bare Mo(110) surface, tricarbonyl(cycloheptatriene)molybdenum adsorbed on a full inhibitor layer of aniline (bound by aniline → C6H6N* + ½ H2; 2.6 per nm²), less one molecule per cell,, slab cell with a surface area of 1.54 nm² by rev-vdW-DF2//r2SCAN+rVV10 (remark: not checked against measurements; the adsorbed molecule has taken so much charge that it has all but reacted) → E_ads of the molecule (negative = bound) -4.71 eV
amorphous SiO2 with 4.1 OH per nm², (cyclopentadienyl)tris(dimethylamido)hafnium adsorbed on a full inhibitor layer of trimethoxy(propyl)silane (bound by Si(nPr)(OMe)3 + H* → SiC5H13O2* + CH4O; 2.8 per nm²), 1.45 nm² cell by HSE06-D3(BJ)//r2SCAN+rVV10 (remark: not checked against measurements; one patch of a glass that a learned potential made; the slab has a lower form) → E_ads of the molecule (negative = bound) -0.72 eV